DFT results

Compound, Symmetry, Case, Method, Remark, Result
Tl₂AgBrCl₂, Pnma, -, r2SCAN, -, calculated smallest direct gap 2.83 eV
CsSn₂I₅, C2/m, -, r²SCAN+rVV10, without LO-TO splitting, highest optical phonon frequency at Γ 110 1/cm
Pt₃Ge₂Sb, P2₁, -, r2SCAN, -, calculated density 12.83 g/cm3; E_compound − E_competing phases 51 meV/atom; atomisation energy per atom 4.97 eV per atom; Fermi-level density of states 0.29 per eV per atom
(OF₂)(PF₅)(F₂), P1, -, r²SCAN+rVV10, -, net magnetic moment μ 0.00 μB per atom
Sc2TiB4N, R-3m, -, PBEsol, -, compression modulus 223 GPa
MgTaNb₂O₃, P4/mmm, -, r2SCAN, -, maximum on-site magnetic moment 0.44 Bohr magnetons; magnetization 0.00 T; abs(P(EF)) 0.00 %; FM stabilisation energy against the most favourable competing order -41 meV per magnetic atom
Sc₃H₂S₂, R3̄m, spin-orbit: if heavy, isotropic Eliashberg theory in r²SCAN, -, r2SCAN-based isotropic Migdal–Eliashberg critical temperature corrected for spin-orbit interaction where applicable 0.7 K
LiSb₄Se₄S₄, F4̄3m, element: Sb, r²SCAN+rVV10, -, ¹²¹Sb Mössbauer IS range among sites 0.00 mm/s; quadrupolar coupling at the ¹²¹Sb nucleus 0.03 mm/s